Computed values

| Compound | Space group | Case | Method | Remark | Result |
|---|---|---|---|---|---|
| Al$_{4}$RuTaTi$_{2}$ | Pmm2, No. 25 | neutral Ti on the Ta site (Ti$_{\mathrm{Ta}}$), 32-atom cell | TASK | - | DOS near E$_{F}$ (about ±0.4 eV) 0.577 states/eV per atom |
| LiO$_{2}$ (0 0 1) | Pa$\bar{3}$, No. 205 | 12.0 Å film | HISS | - | DOS near E$_{F}$ (about ±0.2 eV) 0.265 states/eV per atom |
| rhombohedral Bi$_{2}$Se$_{3}$ | - | Ta substituting for Bi (Ta$_{\mathrm{Bi}}$), 1 in 14 | DFT-LDA | doubtful: the moment doesn't fit the electron count, so bands are partly filled on this k-mesh | net magnetic moment of the simulation cell (spin only) 1.318 μB; maximum local spin moment 0.623 μB |
| CoGaGe | - | (110) surface slab, about 10 Å thick (on the ordered crystal's own axes), with Fe for the outermost Co | DFT (PBEsol) | - | work function φ 4.65 eV |
| BaCuAuP4 | Fdd2 | - | MACE-MPA-0 (machine-learned potential) | - | formation energy from the elements -0.38 eV atom⁻¹ |
| Te$_{2}$W | P$\bar{6}$m2, No. 187 | 2D sheet, 1 layer | HISS | - | calculated direct band gap 1.509 eV; directional harmonic mean hole mass ⟨1/m$_{h}$*⟩⁻¹ 0.341 mₑ |
| GeNi$_{9}$Sb$_{2}$ | P4/mmm, No. 123 | - | HSE06 hybrid DFT | - | DOS near E$_{F}$ (about ±0.4 eV) 0.429 states/eV per atom |
| Cu$_{4}$SSn$_{2}$Te$_{5}$ | P1, No. 1 | - | SevenNet-0 (machine-learned potential) | - | aggregate shear-wave velocity V$_{S}$ 1.260 km s⁻¹; Debye temperature from elastic constants 140.1 K |
| Ge | P$\bar{3}$m1, No. 164 | Be at a substitutional site (Be$_{\mathrm{Ge}}$), 1 in 36 | PET-OMat-S (machine-learned potential) | - | energy of substitution 0.93 eV |
| Al$_{2}$GeSe | I$\bar{4}$2d, No. 122 | P substituting for Se (P$_{\mathrm{Se}}$), 1 in 10 | r2SCAN meta-GGA | - | calculated largest spacing between adjacent energy levels near the Fermi level 1.455 eV; calculated gap between the highest occupied and lowest unoccupied levels 0.000 eV |
| IrO$_{6}$RhSr | P312, No. 149 | - | r2SCAN meta-GGA | - | DOS near E$_{F}$ (about ±0.4 eV) 0.534 states/eV per atom; spin polarisation near the Fermi level 24.06 %; maximum local spin moment 1.000 μB; energy of mixing ΔE$_{mix}$ (reference states: SrIr$_{2}$O$_{6}$ and SrRh$_{2}$O$_{6}$, both in space group P$\bar{3}$1m) -21.38 meV/atom |
| GdNiAl4Ge2 | R-3m | Sn substituting for Ge, 1 in 8 | r2SCAN meta-GGA | - | DOS near E$_{F}$ (about ±0.4 eV) 0.220 states/eV per atom; spin polarisation near the Fermi level 4.59 %; net magnetic moment of the simulation cell (spin only) 27.94 μB; maximum local spin moment 7.080 μB |